With r²SCAN+U, we obtain for PuCoNaCl6 in P-31c a shortest Co–Cl distance of 2.47 angstrom, a shortest Pu–Cl distance of 2.73 angstrom and a shortest Na–Cl distance of 2.85 angstrom.
Calculations on C4H6CoO6 in P2_1/c with r²SCAN+U+rVV10 yield a shortest H–O distance of 0.99 angstrom, a shortest H–C distance of 1.09 angstrom, a shortest C–O distance of 1.26 angstrom and a shortest Co–O distance of 2.03 angstrom.
With r²SCAN+U, we obtain for Cr4Cu3AgO12 in Im-3 a shortest Cu–O distance of 1.86 angstrom, a shortest Cr–O distance of 1.94 angstrom and a shortest Ag–O distance of 2.61 angstrom.
Calculations on CdMgCs2Br6 in R-3m with r²SCAN+rVV10 yield a shortest Mg–Br distance of 2.65 angstrom, a shortest Cd–Br distance of 2.74 angstrom and a shortest Cs–Br distance of 3.83 angstrom.
Calculations on Cs2MgH4 in Pnma with DFT-r2SCAN yield a shortest Mg–H distance of 1.84 angstrom and a shortest Cs–H distance of 3.06 angstrom.
Calculations on GaZn2Ir4Mg in P4/mmm with DFT-r2SCAN yield a shortest Ir–Ga distance of 2.59 angstrom, a shortest Ir–Zn distance of 2.59 angstrom and a shortest Mg–Ir distance of 2.65 angstrom.
Calculations on HfRbCsSe3 in C2/c with r²SCAN+rVV10 yield a shortest Hf–Se distance of 2.50 angstrom, a shortest Rb–Se distance of 3.24 angstrom and a shortest Cs–Se distance of 3.65 angstrom.
Calculations on BaLaAgTe3 in P21/m with r²SCAN+rVV10 yield a shortest Ag–Te distance of 2.86 angstrom, a shortest La–Te distance of 3.17 angstrom and a shortest Ba–Te distance of 3.51 angstrom.
With DFT-r2SCAN, we obtain for Sn2Sc6C in Fm-3m a shortest Sc–C distance of 2.24 angstrom and a shortest Sc–Sn distance of 3.20 angstrom.
With DFT-r2SCAN, we obtain for Pb2SnO4 in P42/mbc a shortest Sn–O distance of 2.05 angstrom and a shortest Pb–O distance of 2.21 angstrom.
With DFT-r2SCAN, we obtain for AlAg2CaS4 in I-42m a shortest Al–S distance of 2.26 angstrom, a shortest Ag–S distance of 2.53 angstrom and a shortest Ca–S distance of 2.90 angstrom.
With DFT-r2SCAN, we obtain for Ra2ScNpO6 in Fm-3m a shortest Sc–O distance of 2.14 angstrom, a shortest Np–O distance of 2.15 angstrom and a shortest Ra–O distance of 3.03 angstrom.